tetragonal Hf3 Nb2 O10 (I4/mmm) (+2.4% biaxial strain in the (001) plane, other dimensions held) was studied in DFT (PBEsol) (remark: doubtful: two programs disagree under PBEsol), where its strain energy equals 23.86 meV/atom.